* Zn11Sn (I41/amd): r2SCAN meta-GGA DOS at EF 0.21 per eV per atom
* Ca₂Pt₅Si₂ (P4/mmm): r2SCAN meta-GGA worst-axis ρ0λ 28.7 ×10⁻¹⁶ Ω m²